Computed values

formula	symmetry	case	functional	refractive index n of the film at 198 nm	k (film, λ = 198 nm)
Ag₇Y₂O₂Br₇Cl₂	I4/mmm, tetragonal	gap: HSE06, wavelength: 198, period: 103, width: 31, height: 154	r2SCAN with the gap of HSE06, with independent particles	2.18	1.21